DFT (r2SCAN) gives Li<sub>3</sub>ScTi<sub>2</sub>Se<sub>6</sub> in C2/m, No. 12 a net magnetization of 0.099 T and an electron spin polarisation at ε<sub>F</sub> of 100 %.
DFT (r2SCAN) gives Y<sub>5</sub>Al<sub>3</sub> in P6<sub>3</sub>/mcm, No. 193 a net magnetization of 0.054 T and an electron spin polarisation at ε<sub>F</sub> of -26 %.
r²SCAN+rVV10 gives C<sub>24</sub>H<sub>36</sub>N<sub>2</sub>NiO<sub>8</sub> in P1, No. 1 a net magnetization of 0.038 T.
DFT (r2SCAN) predicts that CrPt<sub>6</sub>Al in P4/mmm, No. 123 has a net magnetization of 0.30 T and an electron spin polarisation at ε<sub>F</sub> of 41 %.
DFT (r2SCAN) gives VRuB in P-62m, No. 189 a net magnetization of 0.19 T and an electron spin polarisation at ε<sub>F</sub> of 44 %.
r²SCAN+U predicts that LaCeBr<sub>5</sub> in P2<sub>1</sub>/m, No. 11 has a net magnetization of 0.10 T.
r²SCAN+U gives GaPuO<sub>3</sub> in Pnma, No. 62 a net magnetization of 1.01 T.
DFT (r2SCAN) gives Na<sub>3</sub>CrH<sub>6</sub> in R-3, No. 148 a net magnetization of 0.31 T.